Calculated properties

r2SCAN+rVV10 run on unsaturated bond on a Si atom bonded to three O atoms, close to the interface of SiO2 on Si0.5Ge0.5(001) strained to match Si, 3.6 Å into the amorphous SiO2 from interface 2, total charge 0, reaction: Si-H + H2O → Si-OH + H2 (remark: one path at one site in one model; an end point may not be fully relaxed; the products have a lower arrangement; not checked against measurements) finished: product-state energy referenced to the isolated neutral passivated defect and gaseous H2O = -0.97 eV
r2SCAN+rVV10 run on •Si≡C3 defect near the SiO2/4H-SiC(11-20) interface, 0.8 Å into the 4H-SiC from interface 1, total charge 0, reaction: Si-H + H2O → Si-OH + H2 (remark: one path at one site in one model; the products have a lower arrangement; not checked against measurements) finished: product-state energy referenced to the isolated neutral passivated defect and gaseous H2O = 0.75 eV
r²SCAN run on (001) silicon with a SiO2 overlayer, Si dangling bond (backed by three Si, a centre of the Pb family) near the interface, 0.9 Å into the Si from interface 1, total charge 0, reaction: Si-Cl + H2O → Si-OH + HCl (remark: one path at one site in one model; the products have a lower arrangement; not checked against measurements) finished: product-state energy referenced to the isolated neutral passivated defect and gaseous H2O = 1.34 eV